Computed values

We ran LDA on Al3CuRu2(100) surface (space group Pmma) (10.4 Å thick film) and found that its density of states within about 0.2 eV of the Fermi level is 0.668 states/eV per atom.

When Mo3V2Nb4(11-20) surface (space group P-3m1) (6.7 Å thick film) is calculated with vdW-DF-cx (remark: doubtful), the density of states within about 0.2 eV of the Fermi level is 1.321 states/eV per atom.

When Ir5Ti4Sc(110) surface (space group P4/mmm) (8.3 Å thick film) is calculated with HSEsol (remark: doubtful), the density of states within about 0.2 eV of the Fermi level is 0.439 states/eV per atom.

We ran HSE06 on a thin (111)-oriented layer of V (approx. thickness 8 Å, W instead of the outermost V) and found that its density of states within about 0.2 eV of the Fermi level is 0.649 states/eV per atom.

When MoTi4(010) surface (space group P2_1/m) (8.7 Å thick film) is calculated with rev-vdW-DF2, the density of states within about 0.2 eV of the Fermi level is 1.485 states/eV per atom.

When a thin (110)-oriented layer of MoWNb (~8 Å thick ({10-10} of the parent hexagonal lattice), outermost W replaced by Co) is calculated with r2SCAN, the density of states within about 0.2 eV of the Fermi level is 0.914 states/eV per atom.

We ran PBEsol on AuCoBaP(100) surface (space group P4/nmm) (7.6 Å thick film) and found that its density of states within about 0.2 eV of the Fermi level is 0.501 states/eV per atom and its largest spin moment on one atom is 0.000 μB.

We ran LDA on SnTi3C(100) surface (space group P4/mbm) (5.9 Å thick film) and found that its density of states within about 0.2 eV of the Fermi level is 1.363 states/eV per atom.

When the (11-20) surface of Ni3N (space group P6322) (9.1 Å film) is calculated with GAM, the density of states within about 0.2 eV of the Fermi level is 0.717 states/eV per atom.

When the (11-20) surface of Rh3Zn2Sb (space group P-3m1) (8.7 Å film) is calculated with SCAN+rVV10, the density of states within about 0.2 eV of the Fermi level is 0.466 states/eV per atom.

We ran r2SCAN on the (010) surface of MgRuGa2 (space group P21/c) (3.7 Å film) and found that its density of states within about 0.2 eV of the Fermi level is 0.559 states/eV per atom.

When MgScNi (space group P-62m) is calculated with PBEsol, the density of states within about 0.2 eV of the Fermi level is 0.922 states/eV per atom.

When Pd2BaGe(11-20) surface (space group R-3m) (6.5 Å thick film) is calculated with rMS-RPBEl, the density of states within about 0.2 eV of the Fermi level is 0.614 states/eV per atom.

When ZrSi2-type HfGe2(100) surface (9.5 Å thick film) is calculated with PBEsol, the density of states within about 0.2 eV of the Fermi level is 0.502 states/eV per atom.

We ran N12 on W8Nb2Ta(001) surface (space group C2/m) (6.9 Å thick film) and found that its density of states within about 0.2 eV of the Fermi level is 0.933 states/eV per atom.

When ZrTe2(001) surface (space group C2/m) (14.5 Å thick film) is calculated with HISS, the density of states within about 0.2 eV of the Fermi level is 0.221 states/eV per atom.

We ran HSE06 on NbTaTi2C3(11-20) surface (space group R3m) (4.6 Å thick film) and found that its density of states within about 0.2 eV of the Fermi level is 0.425 states/eV per atom.

When a (0001) film of MnIr2Al4 (about 13 Å thick (on the ordered crystal's own axes), with Sn for the outermost Al) is calculated with HSE03, the density of states within about 0.2 eV of the Fermi level is 0.353 states/eV per atom, the spin polarisation near the Fermi level is -7.96 % and the largest spin moment on one atom is 3.922 μB.

We ran PBEsol on SnAu2(101) surface (space group I4/mmm) (13.6 Å thick film) and found that its density of states within about 0.2 eV of the Fermi level is 0.325 states/eV per atom.

When Au2Nb3(110) surface (space group I4/mmm) (7.2 Å thick film) is calculated with r2SCAN+SOC, the density of states within about 0.2 eV of the Fermi level is 0.776 states/eV per atom.

When the (10-11) surface of Cu3Al2 (space group R-3m) (7.0 Å film) is calculated with r2SCAN (remark: doubtful), the density of states within about 0.2 eV of the Fermi level is 0.338 states/eV per atom.

We ran PBEsol on Zn4Ag4Au5(110) surface (space group I4/m) (14.2 Å thick film) and found that its density of states within about 0.2 eV of the Fermi level is 0.311 states/eV per atom.

When the (110) surface of InGaAlSb3 (space group Amm2) (8.2 Å film) is calculated with HSE06 (remark: doubtful: the cells may differ in a second way, such as a distortion that only some of them made, so their differences needn't come from the stated change), the density of states within about 0.2 eV of the Fermi level is 0.231 states/eV per atom.

We ran BEEF-vdW on a thin (100)-oriented layer of Au4BaAs2 (approximately 12 Å thick, indexed in the ordered unit cell, with Hg on the outermost Au sites) (remark: doubtful) and found that its density of states within about 0.2 eV of the Fermi level is 0.456 states/eV per atom.

When CuNi2Ti (space group Pmmn) is calculated with HSE06, the density of states within about 0.2 eV of the Fermi level is 0.363 states/eV per atom.

We ran HSE06 on Au4Ta(110) surface (space group I4/mmm) (8.2 Å thick film) and found that its density of states within about 0.2 eV of the Fermi level is 0.460 states/eV per atom.

We ran MGGAC on Pd2Te3(10-11) surface (space group R-3c) (11.5 Å thick film) and found that its density of states within about 0.2 eV of the Fermi level is 0.491 states/eV per atom.

We ran r2SCAN on the (001) surface of ScPtIn2 (space group Cmcm) (11.4 Å film) and found that its density of states within about 0.2 eV of the Fermi level is 0.552 states/eV per atom.

We ran SCAN+rVV10 on VTaSi(001) surface (space group Pnma) (3.9 Å thick film) and found that its density of states within about 0.2 eV of the Fermi level is 0.704 states/eV per atom.

We ran LDA on Hf5CN4(110) surface (space group C2/m) (6.0 Å thick film) and found that its density of states within about 0.2 eV of the Fermi level is 0.358 states/eV per atom.

We ran v2-sregTM on ScY3Mg2 (space group P4/mmm) and found that its density of states within about 0.2 eV of the Fermi level is 1.454 states/eV per atom.

We ran r2SCAN on MgCa2Sr2 (space group I4/mmm) and found that its density of states within about 0.2 eV of the Fermi level is 1.030 states/eV per atom.